the gas-phase conversion of Nb(CH3)3Cl2 to Nb(SiH3)(CH3)3Cl via silylation by Si2H6 with release of SiH3Cl was studied in ωB97X-D3(BJ), where its ΔrS(298 K, 1 bar) equals -2.1 J/(mol K) and its ΔZPE of reaction equals 2.8 kJ/mol.
Within ωB97X-D3(BJ), the gas-phase reaction HfCpCl3 + SiH3NHSiH3 → Hf(N(SiH3)2)CpCl2 + HCl (second reactant: a molecular model of an imide bridge; surface modeled: silicon nitride) is found to have a ΔrS(298 K, 1 bar) of -55.8 J/(mol K) and a ΔZPE of reaction of -8.3 kJ/mol.
the gas-phase reaction of RhCl3 with HCl giving the oxidative-addition product RhHCl4 was studied in ωB97X-D3(BJ) (remark: a ground state's spin is unsure; a species has a lower, rearranged form), where its ΔrS(298 K, 1 bar) equals -131.8 J/(mol K) and its ΔZPE of reaction equals 7.0 kJ/mol.
the gas-phase reaction CoCp2 + SiH(NH2)3 → CoHCp + Si(NH2)3(cyclo[CHCHCHCHCH]) (second reactant: a molecular model of a hydride on nitride; surface modeled: silicon nitride) was studied in ωB97X-D3(BJ), where its ΔrS(298 K, 1 bar) equals 41.5 J/(mol K) and its ΔZPE of reaction equals -7.2 kJ/mol.
the gas-phase reaction RuO4 + SiF(OH)(OSiH3)2 → RuO3(OSiF(OSiH3)2)(OH) (second reactant: a molecular model of a silanol beside a fluoride; surface modeled: silica) was studied in ωB97X-D3(BJ) (remark: a species has a lower, rearranged form), where its ΔrS(298 K, 1 bar) equals -181.3 J/(mol K) and its ΔZPE of reaction equals 7.7 kJ/mol.
the gas-phase protolysis Al(CH3CH(CH3)O)(CH3)2 + N2H4 → Al(NH2NH)(CH3)2 + CH3CH(CH3)OH was studied in ωB97X-D3(BJ), where its ΔrS(298 K, 1 bar) equals -4.4 J/(mol K) and its ΔZPE of reaction equals -1.3 kJ/mol.
Within ωB97X-D3(BJ), Zn(C2H5)2 + Si2H6 → ZnH(C2H5) + CH3CH2SiH2SiH3 (gas-phase ligand exchange) is found to have a ΔrS(298 K, 1 bar) of 9.4 J/(mol K) and a ΔZPE of reaction of 0.4 kJ/mol.
the gas-phase formation of SiCl3I and H2 from SiHCl3 and HI by protonolysis was studied in ωB97X-D3(BJ), where its ΔrS(298 K, 1 bar) equals -27.7 J/(mol K) and its ΔZPE of reaction equals -8.1 kJ/mol.
Within ωB97X-D3(BJ), MoCl4 + AlI3 → MoCl3I + AlClI2 (gas-phase ligand exchange) is found to have a ΔrS(298 K, 1 bar) of 19.3 J/(mol K) and a ΔZPE of reaction of 0.3 kJ/mol.
Within ωB97X-D3(BJ), the gas-phase ligand exchange MoO2I2 + SiH3N(CH3)2 → MoO2(N(CH3)2)I + SiH3I is found to have a ΔrS(298 K, 1 bar) of -9.1 J/(mol K) and a ΔZPE of reaction of -0.7 kJ/mol.
Within ωB97X-D3(BJ), the gas-phase ligand exchange Cu(P(CH3)3)(acac) + AlH3 → CuH(P(CH3)3) + AlH2(acac) (acac: acetylacetonate) is found to have a ΔrS(298 K, 1 bar) of -9.1 J/(mol K) and a ΔZPE of reaction of 7.8 kJ/mol.
Within ωB97X-D3(BJ), RuF5 + SiH2Cl2 → RuHF4 + SiHCl2F (gas-phase ligand exchange) is found to have a ΔrS(298 K, 1 bar) of 6.7 J/(mol K) and a ΔZPE of reaction of 0.0 kJ/mol.
the gas-phase reaction SiCl(CH3)3 + Si(OSiH3)3 → Si(CH3)3 + SiCl(OSiH3)3 (second reactant: a molecular model of an E′ centre, which is a threefold Si with an unpaired electron; surface modeled: silica) was studied in ωB97X-D3(BJ), where its ΔrS(298 K, 1 bar) equals -1.5 J/(mol K) and its ΔZPE of reaction equals 0.4 kJ/mol.
the gas-phase conversion of TiF4 to Ti(SiH3)F3 via silylation by SiH4 with release of HF was studied in ωB97X-D3(BJ), where its ΔrS(298 K, 1 bar) equals 25.5 J/(mol K) and its ΔZPE of reaction equals -0.5 kJ/mol.
Within ωB97X-D3(BJ), the gas-phase reaction of Co(CO)2(NO) with Si2H6 giving the oxidative-addition product Co(SiH3)2(CO)2(NO) (remark: spin-contaminated; the path may end in a higher isomer of the product) is found to have a ΔrS(298 K, 1 bar) of -179.5 J/(mol K) and a ΔZPE of reaction of 12.3 kJ/mol.
Within ωB97X-D3(BJ), the oxidative addition of NH3 to Ir(acac)(CO)2 to form IrH(acac)(NH2)(CO)2 in the gas phase (acac: acetylacetonate) (remark: the path may end in a higher isomer of the product) is found to have a ΔrS(298 K, 1 bar) of -143.4 J/(mol K) and a ΔZPE of reaction of 1.2 kJ/mol.
Within ωB97X-D3(BJ), the gas-phase ligand exchange Al(CH3CH(CH3)O)(CH3)2 + SiH3N(CH3)2 → Al(CH3CH(CH3)O)(N(CH3)2)(CH3) + SiH3CH3 is found to have a ΔrS(298 K, 1 bar) of -32.2 J/(mol K) and a ΔZPE of reaction of 2.3 kJ/mol.
the gas-phase oxidative addition Fe(CO)4 + H2 → FeH2(CO)4 was studied in ωB97X-D3(BJ), where its ΔrS(298 K, 1 bar) equals -147.1 J/(mol K) and its ΔZPE of reaction equals 21.9 kJ/mol.
MoO2Br2 + SiH2I2 → MoO2BrI + SiH2BrI (gas-phase ligand exchange) was studied in ωB97X-D3(BJ), where its ΔrS(298 K, 1 bar) equals 11.4 J/(mol K) and its ΔZPE of reaction equals 0.4 kJ/mol.
the gas-phase silylation Ir(acac)(CO)2 + SiH4 → Ir(SiH3)(CO)2 + Hacac (Hacac: acetylacetone (enol), acac: acetylacetonate) was studied in ωB97X-D3(BJ), where its ΔrS(298 K, 1 bar) equals 65.2 J/(mol K) and its ΔZPE of reaction equals 6.0 kJ/mol.
the gas-phase reaction between SiH3N(CH3)2 and atomic H yielding SiH3N(CH2)(CH3) and H2 by abstraction was studied in ωB97X-D3(BJ), where its ΔrS(298 K, 1 bar) equals 27.9 J/(mol K) and its ΔZPE of reaction equals -10.2 kJ/mol.
Within ωB97X-D3(BJ), the gas-phase abstraction TiI4 + SiH3 → TiI3 + SiH3I is found to have a ΔrS(298 K, 1 bar) of 25.4 J/(mol K) and a ΔZPE of reaction of 8.1 kJ/mol.
Within ωB97X-D3(BJ), the gas-phase abstraction Ru(PhEt)(chd) + H → Ru(cyclo[C(CHCH3)CHCHCHCHCH])(chd) + H2 (PhEt: ethylbenzene, chd: 1,3-cyclohexadiene) is found to have a ΔrS(298 K, 1 bar) of 23.5 J/(mol K) and a ΔZPE of reaction of -10.7 kJ/mol.
Within ωB97X-D3(BJ), the gas-phase oxygen transfer OsO4 + CO → OsO3 + CO2 is found to have a ΔrS(298 K, 1 bar) of 13.8 J/(mol K) and a ΔZPE of reaction of 5.4 kJ/mol.
the gas-phase protolysis SiH(CH3)3 + N2H4 → SiH(CH3)2(NHNH2) + CH4 was studied in ωB97X-D3(BJ), where its ΔrS(298 K, 1 bar) equals -7.8 J/(mol K) and its ΔZPE of reaction equals -5.0 kJ/mol.
Within ωB97X-D3(BJ), the gas-phase reaction SiCl(CH3)3 + Si(OCH3)(OSiH3)3 → Si(CH3)3(OSi(OSiH3)3) + CH3Cl (second reactant: a molecular model of a methoxy group; surface modeled: silica) is found to have a ΔrS(298 K, 1 bar) of -31.3 J/(mol K) and a ΔZPE of reaction of -1.9 kJ/mol.
Within ωB97X-D3(BJ), CrO2Cl2 + Al(CH3)3 → CrO2(CH3)Cl + Al(CH3)2Cl (gas-phase ligand exchange) (remark: a species has a lower, rearranged form) is found to have a ΔrS(298 K, 1 bar) of 9.1 J/(mol K) and a ΔZPE of reaction of 3.3 kJ/mol.
the gas-phase formation of Ga(CH3)2(OOH) and CH4 from Ga(CH3)3 and H2O2 by protonolysis was studied in ωB97X-D3(BJ), where its ΔrS(298 K, 1 bar) equals -9.9 J/(mol K) and its ΔZPE of reaction equals 0.3 kJ/mol.
Within ωB97X-D3(BJ), the gas-phase abstraction Mo(PhEt)2 + OH → Mo(cyclo[C(CHCH3)CHCHCHCHCH])(PhEt) + H2O (PhEt: ethylbenzene) is found to have a ΔrS(298 K, 1 bar) of 23.0 J/(mol K) and a ΔZPE of reaction of -3.0 kJ/mol.
Within ωB97X-D3(BJ), the gas-phase conversion of SiHCl3 to SiHCl2SiCl3 via silylation by Si2Cl6 with release of SiCl4 is found to have a ΔrS(298 K, 1 bar) of 4.7 J/(mol K) and a ΔZPE of reaction of -0.6 kJ/mol.
Within ωB97X-D3(BJ), the gas-phase reaction Si(CH3)3(N(CH3)2) + cyclo[NHSiH2NHSiH2] → Si(CH3)3(NHSiH2NHSiH2N(CH3)2) (second reactant: a molecular model of a silazane ring of two Si; surface modeled: silicon nitride) (remark: a structure keeps a stray imaginary mode) is found to have a ΔrS(298 K, 1 bar) of -167.9 J/(mol K) and a ΔZPE of reaction of 7.8 kJ/mol.
Within ωB97X-D3(BJ), Rh(CH2CHCH2)3 + SiCl4 → Rh(CH2CHCH2)2Cl + SiCl3CH2CHCH2 (gas-phase ligand exchange) is found to have a ΔrS(298 K, 1 bar) of 55.4 J/(mol K) and a ΔZPE of reaction of -2.9 kJ/mol.